dissociation of adsorbed Si2H6 into adsorbed SiH3SiH2 and H on I-precovered Mo(321) (6.3 I atoms per nm²), 1.11 nm² cell; harmonic transition-state theory on optB88-vdW//rev-vdW-DF2 (remark: the same calculation in rev-vdW-DF2 missed its lab check on clean surfaces' barriers; the layer rearranges into a higher form than its reference, and a lower one may exist; an adsorbate has partly split; the saddle is mainly another motion than the bond's breaking); log10 of the reverse reaction rate per site in s⁻¹ at unit coverages and 300 °C 4.4
elementary step Si2H6* → 2 SiH3* over Ru(0001) in the presence of 1.9 coadsorbed acac ligands per nm², 1.59 nm² cell, acac: acetylacetonate; harmonic transition-state theory on RPBE//rev-vdW-DF2 (remark: a bond is so stretched that an adsorbate may be little more than its pieces; the barrier may be too high, as the path starts above the reactants' lowest state; an earlier saddle may be higher); log10 of the reverse reaction rate per site in s⁻¹ at unit coverages and 300 °C 5.1
the reaction NiCl2* → NiCl* + Cl* on Ni-terminated δ-Ni2Si(100) (axes b < a < c) precovered with 3.8 N(CH3)2 per nm², 1.05 nm² cell; harmonic transition-state theory on RPBE//rev-vdW-DF2 (remark: the layer rearranges into a higher form than its reference, and a lower one may exist; the surface itself rearranges); log10 of the reverse reaction rate per site in s⁻¹ at unit coverages and 300 °C 7.8
the reaction SiF4* → SiF3* + F* on Si-terminated tetragonal WSi2(112) precovered with 14.5 Si per nm², 1.24 nm² cell; harmonic transition-state theory on r²SCAN+rVV10//rev-vdW-DF2 (remark: the same calculation in rev-vdW-DF2 missed its lab check on clean surfaces' barriers; the surface itself rearranges; an adsorbed state may be short-lived; the barrier may be far too high, as the path may not begin at the reactant's lowest pose; the search may have missed a lower arrangement of the layer; DFT didn't follow the whole path); log10 of the reverse reaction rate per site in s⁻¹ at unit coverages and 300 °C -3.6
AlCl3(ads) → AlCl2(ads) + Cl(ads) on Ir(111) at an AlCl precoverage of 4.8 nm⁻², 1.03 nm² cell; harmonic transition-state theory on r²SCAN+rVV10//rev-vdW-DF2 (remark: the same calculation in rev-vdW-DF2 missed its lab check on clean surfaces' barriers); log10 of the reverse reaction rate per site in s⁻¹ at unit coverages and 300 °C 9.6; log10 of the reactive sticking coefficient at 300 °C, neglecting site blocking by the layer 0.0
decomposition of SiH2F* into SiH2* and F* over Ni/Si-terminated NiSi(010) (lattice constants ordered b < a < c); harmonic transition-state theory on r²SCAN+rVV10//rev-vdW-DF2 (remark: the same calculation in rev-vdW-DF2 missed its lab check on barriers); log10 of the reverse reaction rate per site in s⁻¹ at unit coverages and 300 °C 3.7
reaction Cu(CH3C(O)CHC(CH2)O)(P(CH3)3)* → Cu(P(CH3)3)* + CH3C(O)CHC(CH2)O* on Al/Cu-terminated η2-CuAl(001) (axes b < c < a); harmonic transition-state theory on rev-vdW-DF2 (remark: this method missed its lab check on barriers); log10 of the reverse reaction rate per site in s⁻¹ at unit coverages and 300 °C 8.0
SiCl3I* → SiCl3* + I* on the Si/Ti-terminated C54-TiSi2(131) surface (lattice parameters a < b < c); harmonic transition-state theory on RPBE//rev-vdW-DF2 (remark: it probably has a faster way to split); log10 of the reverse reaction rate per site in s⁻¹ at unit coverages and 300 °C -0.2; log10 of the reactive sticking probability at 300 °C 0.0
adsorbed H2O + adsorbed Cl → adsorbed HCl + adsorbed OH on Al-terminated Ni2Al3(10-11); harmonic transition-state theory on RPBE//rev-vdW-DF2; log10 of the reverse reaction rate per site in s⁻¹ at unit coverages and 300 °C 12.9
O2(a) → 2 O(a) over Rh(111) predosed with O to 9.9 atoms/nm², 1.01 nm² cell; harmonic transition-state theory on optB88-vdW//rev-vdW-DF2 (remark: the same calculation in rev-vdW-DF2 missed its lab check on clean surfaces' barriers; the layer rearranges into a higher form than its reference, and a lower one may exist; the search may have missed a lower arrangement of the layer); log10 of the reverse reaction rate per site in s⁻¹ at unit coverages and 300 °C -5.1
reaction SiH3CH3* → CH3* + SiH3* on Si-terminated CoSi2(111) precovered with 6.3 CH2CHCH2 per nm², 1.12 nm² cell; harmonic transition-state theory on rev-vdW-DF2 (remark: this method missed its lab check on clean surfaces' barriers; the surface itself rearranges; the layer rearranges into a higher form than its reference, and a lower one may exist; the barrier may be too high, as the path starts above the reactants' lowest state; a structure isn't fully relaxed; the search may have missed a lower arrangement of the layer; the barrier may be too low, as DFT didn't follow the whole path); log10 of the reverse reaction rate per site in s⁻¹ at unit coverages and 300 °C -5.4
SiH3CH3(ads) → SiH2CH3(ads) + H(ads) on Si-terminated PtSi(011), axes b < a < c, at an Si precoverage of 15.8 nm⁻², 1.58 nm² cell; harmonic transition-state theory on rev-vdW-DF2 (remark: this method missed its lab check on clean surfaces' barriers; the surface itself rearranges; the layer rearranges into a lower form than its reference; an adsorbed state may be short-lived; the search may have missed a lower arrangement of the layer); log10 of the reverse reaction rate per site in s⁻¹ at unit coverages and 300 °C -4.2